With r2SCAN, we obtain for Ra₂Y(BO₃)₂Cl [P2₁/m, #11] a hull distance of 0.0 meV atom⁻¹, an atomization energy per atom of 6.30 eV atom⁻¹, a density of 5.73 g/cm^3 and an energy of formation including the spin-orbit interaction of -3.146 eV atom⁻¹.